NaAgF2 (P3m1); PBE; computed smallest direct gap: 0.959 eV
orthorhombic AlSc3N4 (Cmmm); GW (G0W0 from PBE); computed smallest direct gap: 1.200 eV